Computed values

Sr₂FeAmO₆ in #225 was studied in r²SCAN+U, where its energy separation between the spin-up and spin-down valence band maxima equals 0.93 eV and its spin splitting between the conduction band edges equals 1.12 eV.
BaV₁₃O₁₈ in #1 was studied in r²SCAN+U, where its energy separation between the spin-up and spin-down valence band maxima equals 0.18 eV and its spin splitting between the conduction band edges equals 0.06 eV.
Within r²SCAN+rVV10, NiC₆N₂H₄Br₂ in #26 is found to have an energy separation between the spin-up and spin-down valence band maxima of 0.52 eV and a spin splitting between the conduction band edges of 0.07 eV.
Mo₂(PO₄)₃ in #1 was studied in r²SCAN+U, where its energy separation between the spin-up and spin-down valence band maxima equals 0.44 eV and its spin splitting between the conduction band edges equals 0.08 eV.
Within r²SCAN+rVV10, Tl₃Bi₂CrSe₆ in #12 is found to have an energy separation between the spin-up and spin-down valence band maxima of 0.03 eV and a spin splitting between the conduction band edges of 0.38 eV.
Cs₃Sr₂US₆ in #12 was studied in r²SCAN+rVV10, where its energy separation between the spin-up and spin-down valence band maxima equals 0.64 eV and its spin splitting between the conduction band edges equals 0.42 eV.
Fr₂NaMo₃F₁₂ in #166 was studied in r²SCAN+U, where its energy separation between the spin-up and spin-down valence band maxima equals 3.05 eV and its spin splitting between the conduction band edges equals 0.08 eV.
Sr₂ScMoO₆ in #14 was studied in r²SCAN+U, where its energy separation between the spin-up and spin-down valence band maxima equals 1.73 eV and its spin splitting between the conduction band edges equals 0.53 eV.